Simulation summary

Formula; Space group; System; Method; Remark; Result; experimental value
splitting of a free CH2BrI molecule into neutral CH2I and Br fragments; -; -; CCSD(T)//ωB97X-D3(BJ); not checked against measurements; dissociation energy at 0 K 2.70 eV; -
amorphous InGaZnO4 generated with a cooling rate of 270 K/ps; -; "O atom (bonded to 2 In and 2 Zn; 3.56 Å from the defect) at interstitial H (charge +1; as a hydroxyl; nearest metals Zn at 2.4 Å, Zn at 2.5 Å, Zn at 2.6 Å, Ga at 2.6 Å and In at 2.6 Å)"; DFT-r2SCAN; "such values missed their lab check; a learned potential made the glass"; "NQCC C_Q for ¹⁷O 1.93 MHz; EFG asymmetry parameter η 0.57"; -
gaseous Mg(NMe2); -; name: (dimethylamido)magnesium; binary-encounter-Bethe (BEB) theory on Hartree-Fock orbitals with an ωB97M-V threshold; not checked against measurements; "maximum total electron ionization cross section σ_max 11.6 Å²; electron energy at the ionization cross section maximum 63 eV"; -
two-atom system of uncharged Co and Ag in free space; -; b = 0 trajectory on the lowest electronic state found, as a function of relative translational energy; scalar-relativistic MP2; "not checked against measurements; less sure, as one determinant describes the pair poorly"; "r_min at 30 eV 1.325 angstrom; r_min at 100 eV 1.059 angstrom"; -
Ru at the Ir(111)/TiN(111) coincidence interface with Ti-terminated TiN; -; one impurity atom per 1.02 nm², near-coincidence match of 16:13 surface cells, in-plane rotation 13.9°, misfit accommodated by straining TiN 0.8% and 0.8%; RPBE; "the same calculation in r2SCAN missed its lab check; an idealized interface, with no sites tried inside the TiN; the conductor would break within itself first"; Rice-Wang embrittlement energy per solute atom, signed negative for embrittlers and positive for cohesion enhancers, solute ending up on the Ir fracture surface -0.12 eV; -
silicon (100) surface, 2×1 dimer reconstruction, with one hydrogen atom on each dimer atom; -; reaction Si-H* + SiMe3(NMe2) → Si-SiMe3* + HNMe2 (SiMe3(NMe2) = (dimethylamino)trimethylsilane), cell footprint 1.18 nm², gas pressure set to 10 Pa; transition-state theory on optB88-vdW//r2SCAN+rVV10; r2SCAN+rVV10 missed its lab check on sticking probabilities; "activation energy for reaction out of the adsorbed state from the Arrhenius equation at 250 °C 1.38 eV; log10 of the surface reaction rate constant relative to the adsorbed state, k in s⁻¹, T = 250 °C -2.2; log10 of the rate constant of the reverse reaction in s⁻¹ at 250 °C 0.2; log10 of the reaction probability at 250 °C -14.3"; -
dissociative electron capture by NSi2H6 in the gas phase giving SiH3N + SiH3⁻; -; parent molecule: disilylaminyl radical; PBE0-D3(BJ)//ωB97X-D3(BJ); not checked against measurements; thermochemical threshold at 0 K 2.62 eV; -
O2Zr; No. 137; Ru at the Zr position (Ru(Zr)); DFT-HSE06; a further charge may be stable; "upper limit of the stable charge-state range 4 e; lowest charge state that is stable -4 e"; -
the reaction CNH* → NH* + C* on Si-terminated Mo5Si3(110); -; -; harmonic transition-state theory on r2SCAN+rVV10//rev-vdW-DF2; the same calculation in rev-vdW-DF2 missed its lab check on barriers; "log10 of the forward rate constant in s⁻¹ at 200 °C -1.9; log10 of the forward rate constant in s⁻¹ at 300 °C 0.7; log10 of the forward rate constant in s⁻¹ at 400 °C 2.4; 300 °C reverse rate constant per site at unit coverages, log10(k/s⁻¹) -4.6"; -
*AlClI2 → *AlI2 + *Cl on theta-CuAl2(001) (Al-terminated); -; -; rev-vdW-DF2; this method missed its lab check; "transition-state energy relative to the adsorbed reactant 0.33 eV; apparent activation barrier, referenced to the gas-phase reactant -1.78 eV"; -
amorphous Si3N4, surface groups: 4.3 NH2/nm² + 4.3 NH/nm²; -; "reaction N-H* + MoCl5 → N-MoCl4* + HCl at a full inhibitor layer of butylamine (bound by BuNH2 → C4H11N*; 1.7 per nm²), simulation cell cross-section 1.16 nm²"; optB88-vdW//r2SCAN+rVV10; "not checked against measurements; its edge-sharing tetrahedra may be unusually reactive; one patch of a glass that a learned potential made; the slab has a lower form"; ΔE_r for forming the adsorbed products from the non-interacting reactants -1.96 eV; -
anatase TiO2 with 1 La for Ti and 1 Ta for Ti in 16 formula units; -; lowest arrangement found, stress-free, space group C2; DFT-PBEsol; not checked against measurements; "frequency of the lowest optical mode at Γ in the 48-atom cell without LO-TO splitting 56 1/cm; frequency of the hardest optical Γ mode in the 48-atom cell with no LO-TO correction 897 1/cm"; -
InPd2Y; No. 225; -; r2SCAN + Boltzmann transport with electron-phonon scattering; "this method missed its lab check; the lattice has imaginary phonons at 295 K in one or more functionals; the phonons aren't converged"; "phonon-limited electrical resistivity at 295 K 22.5 micro-ohm cm; electron mean free path at 295 K, ρλ/ρ_ph 4.68 nm"; -
(101)-oriented α-cristobalite SiO2 with a single-silanol surface concentration of 4.9 × 10¹⁴ cm⁻²; -; "Cl atom (in Cl3H2MoO2; bonded to Mo; one of 3 alike) of the adsorbed product of the step O-MoOCl3* + H2O → O-MoCl3(OH)2* (earlier: MoOCl4 binds at O-H and loses Cl as HCl), coverage = 0.61/nm2"; HSE06 ΔSCF on r2SCAN+rVV10 geometries; "its lab check passed, but had no case like this; the product may have lower forms"; Cl 2p3/2 core-electron binding energy (CEBE) from the adsorbate-free substrate's vacuum level on a scale anchored to one measured line 204.85 eV; -
cassiterite (O2Sn); -; Gd at the Sn position (Gd(Sn)), chemical potentials referenced to the elemental phases; rev-vdW-DF2 with HSE06 band edges; "the guest's 4f shell is frozen; not checked against measurements"; "formation energy with the Fermi level at midgap -1.84 eV; defect charge state q (E_F at midgap) -1 e"; -
the aqueous equilibrium [Cu(C6H5N3)(H2O)2]⁺ ⇌ [Cu(C6H4N3)(H2O)] + H2O + H⁺; -; ligand, in any protonation state: benzotriazole; ωB97M-V/C-PCM//B3LYP-D4 with no outer waters and a literature proton hydration energy; the same calculation in ωB97M-V/SMD missed its lab check; −log K_a at 25 °C 4.4; -
hydroxylated monoclinic HfO2(-111) with terminal and bridging OH densities of 2.3 and 2.3 nm⁻² respectively; -; "band of the bend of OH bonded to two Hf (the higher in wavenumber of 2 such; 3 modes per cell) at the reacting site before the step O-H* + HfI4 → O-HfI3* + HI, supercell cross-section 1.3 nm²"; r2SCAN+rVV10; not checked against measurements; infrared band strength per cell for out-of-plane polarisation 1.3 km/mol; -
Pt(111) slab, initially bare, with I surface coverage of 5.0 atoms per square nanometre; -; removal of one surface atom as PtI2(g), 0.80 nm^2 surface supercell; RPBE//r2SCAN+rVV10; "not checked against measurements; an upper bound"; E_rem, lowest value among the sites found, any ligands sourced from the surface 3.45 eV; -
α-Ge; -; Mg substitutional (Mg(Ge)), global-minimum configuration found for each charge state; DFT-HSE06; -; "defect relaxation volume in charge state -1 at E_F = E_VBM 11.4 Å3; relaxation volume of the defect with charge -1, electron chemical potential at the CBM 3.3 Å3; change in formation energy per unit tensile biaxial strain in the (001) plane for charge state -1 with the Fermi level at the valence band maximum -67 meV/%; lowest slope of formation energy vs. tensile strain among defect orientations, uniaxial stress along [110], charge -1, Fermi level at the valence band maximum -55 meV/%; strain coefficient of the formation energy (tension positive) for uniaxial loading along [110] with free lateral relaxation, most positive over orientations, charge -1, Fermi level at E_V -10 meV/%"; -
alpha-Ga2O3; R-3c; N on O's site; DFT-HSE06; "the host's gap may be too narrow; not checked against measurements"; "ε(-1/0) − E_v 2.20 eV; E_c − ε(-1/0) 2.44 eV"; Ga2O3 (β, C2/m): defect level above the valence band = 0.165 eV (film, for N, acceptor)
a-InZnO (In:Zn = 1:3); -; "H atom (of a hydroxyl; nearest O at 0.994 and 1.82 Å; its O has In at 2.25 Å (which has 5 O), In at 2.27 Å (6 O), In at 2.34 Å (6 O)) at interstitial H (charge -1; as a hydroxyl; nearest metals Zn at 2.6 Å, In at 2.7 Å, In at 2.8 Å, Zn at 2.9 Å and Zn at 2.9 Å)"; LAK on r2SCAN geometries; "such values missed their lab check, which had only other elements; a learned potential made the glass; it may ionize in a larger cell; metals trap two of the electrons, and in HSE06 such forms are almost never as stable as charge +1"; "NQCC C_Q for ²H 0.210 MHz; EFG asymmetry parameter η 0.03"; -
amorphous multicomponent oxide with In, Ga and Zn cations in a mole ratio of 5:1:6; -; In atom (bonded to 5 O at 2.10 to 2.24 Å), no defects, quench #1; r2SCAN with semicore states; "such values missed their lab check, which had only other elements; a learned potential made the glass"; ¹¹⁵In quadrupolar coupling constant C_Q 350 MHz; -
gaseous ZrCl3Br; -; name: bromotrichlorozirconium; ωB97X-D3(BJ); -; "zero-point vibrational energy 0.129 eV; min. harmonic vib. freq. 83 1/cm; maximum harmonic wavenumber ν̃_max 441 1/cm"; -
PF2 adsorbed on Al/Rh-terminated RhAl(110); -; -; optB88-vdW//rev-vdW-DF2; the same calculation in rev-vdW-DF2 missed its lab check; formation energy w.r.t. HF(g) + PH3(g) + H2(g) -2.51 eV; -
gas-phase dissociation CuF(vtms)⁺ (rearranged) → Cu(vtms)⁺ (rearranged) + F; -; vtms: vinyltrimethylsilane; ωB97M-V//ωB97X-D3(BJ); "not checked against measurements; the double hybrid and the other functionals disagree"; fragmentation energy at 0 K 2.38 eV; -
AP-stacked bilayer SnSe2 along the sliding path from AbC AcB to AbC BaC; -; stacking sequence read from the bottom up, capital letters denote anions; DFT (LDA); the same calculation in r2SCAN+rVV10 missed its lab check; shear soliton width (Frenkel-Kontorova model) 2.69 nm; -
second transition state in the aqueous cleavage of the Si-O bond of Si(OH)3-OAl(OH)2(H2O) (a cluster model of a silicate of Al) by H3PO4; -; "3 further explicit waters, etchant at 1 mol/L, associative path; at this point: H transfer"; ωB97M-V/SMD//B3LYP-D4; -; "WBI(Si–O_leaving) 0.62; net atomic charge of the silicon centre from intrinsic atomic orbitals 1.89 e; net atomic charge of the leaving O from IAO population analysis -0.96 e"; -
single Mo adatom on bare bixbyite In2O3(111); -; any adsorbate–surface reaction included; HSE06+D3(BJ)//r2SCAN+rVV10; "the same calculation in r2SCAN+rVV10 missed its lab check; it reacts with the surface, and a lower structure may well be missing"; E_b = E_slab + E_atom − E_slab+atom 3.78 eV; -
hydroxyl-terminated α-Al2O3(0001) (15.3 μ-OH/nm²); -; band of the O-H stretch of OH bonded to two Al (one mode per cell) at the reacting site before the step O-H* + O-MoF5* → (O)2MoF4* + HF (earlier: MoF6 binds at O-H and loses F as HF), supercell cross-section 1.4 nm²; r2SCAN+rVV10; -; "average bond length for the stretching mode 0.958 angstrom; longitudinal Cartesian force constant between the bonded atoms 50.9 eV/Å²"; -
Rh6 cluster adsorbed on monolayer MoS2; -; no reaction with the surface; DFT-PBEsol; "the same calculation in r2SCAN+rVV10 missed its lab check; the flat form isn't level"; energy of the heaped or upright form less the flat-lying form -0.39 eV; -
a free-standing (101) film of 5 cation layers cut from tetragonal (P42/nmc) Hf0.5Zr0.5O2; -; indexed on a 3.6 × 3.6 × 5.2 Å cell, Hf and Zr in alternate planes, with 4 × (O added as a peroxide) on each face per 45 Å² cell; r2SCAN+rVV10; "not checked against measurements; it may have no barrier to the lower form; only metastable"; "mid-film cation–anion polar displacement (in-plane magnitude) 0.068 angstrom; magnitude of the cation off-centring relative to the anions, perpendicular to the surface, at the centre of the film 0.013 angstrom"; -
a shorted capacitor of polar (Pca21) ZrO2 (111) between Ti(0001) electrodes; -; 6 cation planes thick, hcp Ti strained to fit the film, single domain, polarization counted from cubic fluorite, planes counted from the interface that the polarization points away from; r2SCAN+rVV10; "not checked against measurements; the electrode is strained by up to 7.4%; an electrode reconstructed; an interface reacted"; "local cation–anion polar displacement normal to the interface at cation plane 1 0.20 angstrom; local cation–anion polar displacement normal to the interface at cation plane 2 0.18 angstrom; local cation–anion polar displacement normal to the interface at cation plane 3 0.18 angstrom; local cation–anion polar displacement normal to the interface at cation plane 4 0.18 angstrom; local cation–anion polar displacement normal to the interface at cation plane 5 0.18 angstrom; local cation–anion polar displacement normal to the interface at cation plane 6 -0.16 angstrom"; -